Calculated properties

When tetragonal Cu2ThGe2 [I4/mmm] (on the lattice of ThPt2Ge2) is calculated with PBEsol, the near-Fermi-level density of states (DOS, window half-width ≈ 0.2 eV) is 0.332 states/eV per atom. We ran LDA on trigonal Pb3S2Se [P-3m1] (remark: without LO-TO splitting) and found that its maximum zone-center phonon frequency (no LO-TO splitting) is 235 cm⁻¹. When rhombohedral Ni2Co3Si10 [R-3m] (-4.5% biaxial strain in the (11-20) plane, other dimensions held) is calculated with LDA, the mean NN distance is 2.192 Å, the distance from silicon to the closest atom in its first coordination shell is 2.170 Å and the longest center-to-vertex distance in the Si coordination polyhedron is 2.596 Å. When orthorhombic Sn4S2SeTe [Cmmm] is calculated with PBEsol, the volume per atom is 26.1 Å³/atom.